formula & space group & case & method & theoretical smallest direct gap [eV] \\
\hline
VRhSn & F$\bar{4}$3m & on the lattice of TaRhSn & LDA & 0.711 \\